DFT results

Compound, Case, Theory, Remark, Harmonic wavenumber [cm-1]
(101) surface of α-cristobalite SiO2 with 4.9 Q³ silanols/nm², "band of the O-H stretch of OH bonded to Si (one mode per cell) at the reacting site after the step O-HfBr3* + NH3 → O-HfBr2(NH2)* + HBr (earlier: HfBr4 binds at O-H and loses Br as HBr), cell area 1.6 nm²", HSE06-D3(BJ), such values missed their lab check in r2SCAN+rVV10; the product may have lower forms, 3883
c-BN, "B self-interstitial, charge +1, D2d symmetry, local vibrational mode: the highest of 2, mainly a stretch of B-B", PBEsol at r2SCAN's lattice, -, 1674